[PBEsol+DMFT] Ti3MoAl2(10-10) in P-3m1, #164, 3.9 Å thick layer: maximum dynamically screened moment of a d shell in the paramagnetic state = 0.365 μ_B, max. d-shell μ_inst = 1.758 μ_B, quasiparticle mass enhancement factor m*/mb = 1.252
[PBEsol+DMFT] WMn2Ga in Fm-3m, #225: maximum dynamically screened moment of a d shell in the paramagnetic state = 0.528 μ_B, max. d-shell μ_inst = 1.968 μ_B
[PBEsol+DMFT] CaVB4 in P6/mmm, Mn substituting for V, 1 in 4: maximum dynamically screened moment of a d shell in the paramagnetic state = 0.558 μ_B, max. d-shell μ_inst = 2.073 μ_B
[PBEsol+DMFT] TiAuAl in F-43m, (110) surface, 6.4 Å film: maximum dynamically screened moment of a d shell in the paramagnetic state = 0.508 μ_B, max. d-shell μ_inst = 1.753 μ_B, quasiparticle mass enhancement factor m*/mb = 1.367
[PBEsol+DMFT] RhSb2 in P21/c: maximum dynamically screened moment of a d shell in the paramagnetic state = 0.000 μ_B, max. d-shell μ_inst = 1.144 μ_B, quasiparticle mass enhancement factor m*/mb = 1.035
[PBEsol+DMFT] NiSnSb in Pmn2_1, #31: maximum dynamically screened moment of a d shell in the paramagnetic state = 0.025 μ_B, max. d-shell μ_inst = 0.966 μ_B
[PBEsol+DMFT] MnCoGe in P31m, #157, neutral Co vacancy, 27-atom supercell: maximum dynamically screened moment of a d shell in the paramagnetic state = 3.101 μ_B, max. d-shell μ_inst = 3.343 μ_B
[PBEsol+DMFT] Mn2IrO4 in Cmmm, #65: maximum dynamically screened moment of a d shell in the paramagnetic state = 4.721 μ_B, max. d-shell μ_inst = 4.753 μ_B